Simulation summary

Q: What does DFT (PBEsol) give for a (110) slab of nickel palladium silicide (NiPdSi) in F-43m (t_film = 5.9 Å)?
A: The density of states within about 0.2 eV of the Fermi energy is 0.334 states/eV per atom.